Simulation summary

Crystal  Space group  System  Functional  Result
Cd2TeSe  P-4m2  under biaxial strain of -3.6% in the (110) plane, other dimensions fixed  mBJ  CBM effective mass 0.16 m0
Cu2SnBi intermetallic  P-6m2  -  r²SCAN  formation energy per atom 0.09 eV atom⁻¹